DFT (PBEsol) predicts that BiSc₄Sb₃ in #65 has a heat of formation of -0.9 eV atom⁻¹.